Computed values

| Compound | Case | Method | Remark | Result |
|---|---|---|---|---|
| single added water, H₂O or 2OH, in amorphous In–Ga–O (In:Ga = 1:5 at.) | charge 0, as two hydroxyls, with O bonded to Ga at 1.92 Å, In at 2.15 Å, and O bonded to Ga at 1.95 Å, In at 2.18 Å | r²SCAN | a learned potential made the glass | ω$_{max}$ of the defect (harmonic, host fixed) 3738 cm⁻¹; Bader charge averaged over those O atoms -1.27 e |
| one F atom replacing one O atom in amorphous Ga-Zn oxide (Ga:Zn atomic ratio 5:1) | fluorine incorporated as fluoride, binding three gallium atoms at 1.88, 1.97 and 2.29 Å, defect charge +1 | r²SCAN | a learned potential made the glass; it settled at another place or with other bonds | ω$_{max}$ of the defect (harmonic, host fixed) 526 cm⁻¹; Bader effective charge of that F -0.81 e |
| one F atom replacing one O atom in amorphous Ga-Zn oxide (Ga:Zn atomic ratio 1:1) | Q = +1, fluoride ion, CN = 2, r(Ga–F) = 1.92/2.06 Å | r²SCAN | a learned potential made the glass | ω$_{max}$ of the defect (harmonic, host fixed) 438 cm⁻¹; Bader effective charge of that F -0.81 e |
| amorphous InGaZnO$_{4}$ (quenching rate = 3 K/ps) with one O atom replaced by F | q = +1, fluoride, d(F–Ga) = 1.99 Å, d(F–Zn) = 2.11 Å, 2.37 Å | r²SCAN | a learned potential made the glass | ω$_{max}$ of the defect (harmonic, host fixed) 384 cm⁻¹; Bader effective charge of that F -0.81 e |
| interstitial F in amorphous In-Ga-Zn oxide (In:Ga:Zn = 4:1:1) | charge -1, as a fluoride ion, with F bonded to In at 2.15 Å, In at 2.16 Å, Zn at 2.48 Å | r²SCAN | a learned potential made the glass | ω$_{max}$ of the defect (harmonic, host fixed) 377 cm⁻¹; Bader effective charge of that F -0.81 e |
| one added water molecule (whole or as two hydroxyls) in amorphous Ga-Zn oxide (Ga:Zn = 1:2) | charge 0, as two hydroxyls, with O bonded to Ga at 1.98 Å, Zn at 2.06 Å, Zn at 2.11 Å, and O bonded to Zn at 2.03 Å, Zn at 2.08 Å, Zn at 2.09 Å | r²SCAN | a learned potential made the glass | ω$_{max}$ of the defect (harmonic, host fixed) 3715 cm⁻¹; Bader charge averaged over those O atoms -1.29 e |
| F on O's site in amorphous In-Ga-Zn oxide (In:Ga:Zn = 3:1:2) | charge +1, as a fluoride ion, with F bonded to In at 2.08 Å, In at 2.20 Å | r²SCAN | a learned potential made the glass | ω$_{max}$ of the defect (harmonic, host fixed) 447 cm⁻¹; Bader effective charge of that F -0.80 e |
| interstitial F in amorphous Ga-Zn oxide (Ga:Zn = 2:1) | charge -1, as a fluoride ion, with F bonded to Zn at 2.01 Å, Ga at 2.07 Å, Zn at 2.20 Å | r²SCAN | a learned potential made the glass | ω$_{max}$ of the defect (harmonic, host fixed) 376 cm⁻¹; Bader effective charge of that F -0.80 e |
| interstitial O in amorphous In-Ga-Zn oxide (In:Ga:Zn = 5:1:3) | charge -2, as an oxide ion, with O bonded to Zn at 1.93 Å, In at 2.06 Å, In at 2.10 Å | r²SCAN | a learned potential made the glass | ω$_{max}$ of the defect (harmonic, host fixed) 593 cm⁻¹; Bader effective charge of that O -1.28 e |
| interstitial F in amorphous In-Ga-Zn-O with an In:Ga:Zn atomic ratio of 2:3:1 | Q = -1, fluoride ion, CN = 2, r(In–F) = 2.12/2.17 Å | r²SCAN | a learned potential made the glass | ω$_{max}$ of the defect (harmonic, host fixed) 400 cm⁻¹; Bader effective charge of that F -0.78 e |
| one F atom replacing one O atom in amorphous In-Ga-Zn oxide (In:Ga:Zn atomic ratio 2:1:1) | for the +1 charge state, with F as a fluoride anion, coordinated to Ga at 2.01 Å, Ga at 2.02 Å, In at 2.28 Å | r²SCAN | a learned potential made the glass | ω$_{max}$ of the defect (harmonic, host fixed) 386 cm⁻¹; Bader effective charge of that F -0.80 e |
| interstitial F in amorphous In-Ga-Zn-O with an In:Ga:Zn atomic ratio of 2:2:1 | q = -1, fluoride, d(F–Zn) = 2.00 Å, d(F–In) = 2.23 Å, 2.30 Å | r²SCAN | a learned potential made the glass | ω$_{max}$ of the defect (harmonic, host fixed) 367 cm⁻¹; Bader effective charge of that F -0.80 e |
| O interstitial in amorphous In-Zn-O (In:Zn = 5:1) | charge -2, as an oxide ion, with O bonded to In at 2.09 Å, In at 2.11 Å, In at 2.19 Å, In at 2.33 Å | r²SCAN | a learned potential made the glass | ω$_{max}$ of the defect (harmonic, host fixed) 584 cm⁻¹; Bader effective charge of that O -1.30 e |
| interstitial O in amorphous In-Ga-Zn-O with an In:Ga:Zn atomic ratio of 3:2:1 | charge -2, as an oxide ion, with O bonded to Ga at 1.87 Å, Ga at 1.99 Å, In at 2.19 Å | r²SCAN | a learned potential made the glass | ω$_{max}$ of the defect (harmonic, host fixed) 587 cm⁻¹; Bader effective charge of that O -1.32 e |